First-principles data

crystal  space group  system  functional  result
LiBiOSe  P4/nmm, #129  -  SCAN  CBM effective mass 0.27 mₑ
BeCd6SeTe6  R3m, #160  -  HSE06  calculated direct band gap 1.363 eV; hole eff. mass (directional harmonic avg.) 0.306 mₑ
NaPN2  I-42d, #122  keeping the CuPN2 lattice  PBEsol  static dielectric constant κ 7.4
Pd2AuSn  Fm-3m, #225  -  LDA  DOS near E_F (about ±0.2 eV) 0.423 states/eV per atom; mean carrier speed at the Fermi energy 8.797 10⁵ m/s
SnSi3  Cm, #8  -  PET-OMat-S (machine-learned potential)  volume per atom 23.8 Å³/atom
Y2AuO2  I4/mmm, #139  -  PBEsol  calculated band-gap energy 0.00 eV
GaSb2BAs4  P3m1  -  r²SCAN+D3(BJ)  DOS near E_F (about ±0.2 eV) 0.381 states/eV per atom
Mg3ZnO4  P-6m2, #187  uniaxial strain ε = +1% along [11-20]  rigid-ion Morse (force field)  elastic strain energy 0.176 meV per atom; uniaxial stress σ (positive in tension) 0.502 GPa